DFT results

Crystal  Symmetry  System  Theory  Remark  Result
Na4Au2PAs  Amm2  -  HISS  -  computed minimum direct band gap 0.961 eV; directionally averaged hole effective mass (harmonic mean) 0.461 mₑ; VRH shear modulus G 15.77 GPa; Young's modulus (Voigt–Reuss–Hill average) 40.92 GPa; VRH Poisson's ratio 0.297; vL (polycrystal) 3.149 km s⁻¹
cubic HfAuZn2  F-43m, #216  -  optB86b-vdW  -  density of electronic states g(E) within roughly 0.2 eV on either side of the Fermi level 0.341 states/eV per atom; average Fermi velocity 6.937 10⁵ m/s
ZrTi2Pt3GeSi2  Cm  -  optB88-vdW  doubtful: it includes the strain energy of another functional's geometry  ΔE_mix vs. Imm2 Ti3Pt3GeSi2 and Imm2 Zr3Pt3GeSi2 9.653 meV atom⁻¹
monoclinic NaO3  P2_1, #4  at 5 GPa  r²SCAN  -  average nearest-neighbour interatomic distance 1.572 Å; shortest O–neighbor distance in the first coordination shell 1.334 Å; largest O–ligand distance in the first coordination shell 1.349 Å
SrMg2O3  Immm  -  r2SCAN+D4  -  εs 13.9
Na2TiCrS4  P2/m  -  WC  -  spin polarization near the Fermi level 78.51 %; largest on-site spin moment 3.199 μB
rhombohedral SnCd2Zn2Te5  R3m, #160  -  r²SCAN  without LO-TO splitting  top zone-centre optical mode 176 cm-1
tetragonal Ni5SiAs  P4/mmm, #123  -0.5% uniaxial strain along [001]  PBEsol+DMFT  -  largest local d moment surviving at long times in the paramagnet 0.062 μB; largest equal-time local magnetic moment of any d shell 0.997 μB; quasiparticle mass enhancement factor m*/mb 1.329